Au1 Li3 O1 (space group Pm-3m) / DFT-r2SCAN / quadrupole resonance frequency of ⁷Li: 0.246 MHz / quadrupole coupling of ⁷Li: 0.491 MHz
H1 Li7 N2 (space group P-6m2) / DFT-r2SCAN / quadrupole resonance frequency of ⁷Li: 0.342 MHz / quadrupole coupling of ⁷Li: 0.685 MHz
orthorhombic lithium magnesium nitride / DFT-r2SCAN / quadrupole resonance frequency of ⁷Li: 0.082 MHz / quadrupole coupling of ⁷Li: 0.163 MHz
Li7Mg4N5 (space group R-3m) / DFT-r2SCAN / quadrupole resonance frequency of ⁷Li: 0.401 MHz / quadrupole coupling of ⁷Li: 0.803 MHz
Be1 H3 Li1 (space group C2) / DFT-r2SCAN / quadrupole resonance frequency of ⁷Li: 0.012 MHz / quadrupole coupling of ⁷Li: 0.023 MHz